r²SCAN on HSE06 geometries gives Pt on Si's site in 4H-SiC in P63mc (4H polytype, charge +1, spin 1/2, on the hexagonal site of Si, about Cs symmetry, nucleus: C with 3 Si at 1.86 to 1.87 Å and 1 Pt at 2.07 Å, 2.07 Å from the atom with the most spin) a net spin on the atom (in its Voronoi cell) of 0.245 electrons.